AuFTe2 (Cm) by r2SCAN+rVV10 → reflectance (450 nm) 47 %, reflectance (550 nm) 46 %, reflectance (633 nm) 43 %, reflectance (650 nm) 43 %
AlMnNi6 (P4/mmm) by r²SCAN → states at the Fermi level per eV per atom of its element (Mn 3d) 0.30, states at the Fermi level per eV per atom of its element (Ni 3d) 0.50, states at the Fermi level per eV per atom of its element (Al 3p) 0.17
Rb2NbS3 (P-1) by r2SCAN+rVV10 → volume 31 Å³/atom
Rb4Cu2BiAs (Amm2) by HSE → theoretical least direct gap 1.46 eV, theoretical band gap with spin-orbit coupling 1.21 eV, theoretical least direct gap with spin-orbit coupling 1.34 eV